Simulation summary

reaction Mo(PhEt)2(g) + 32/3 O3(g) → Mo(s) + 16 CO2(g) + 10 H2(g), PhEt: ethylbenzene / ωB97M-V with measured sublimation enthalpies (remark: this method missed its lab check) / reaction enthalpy at 298 K -86.15 eV
reaction 8 AlH3(N(CH3)3)(g) + TaBr5(g) → Al3Ta(s) + 5 AlH2Br(g) + 8 N(CH3)3(g) + 7 H2(g) / ωB97M-V with measured sublimation enthalpies and rev-vdW-DF2's formation energy of the solid (remark: this method missed its lab check) / reaction enthalpy at 298 K 1.66 eV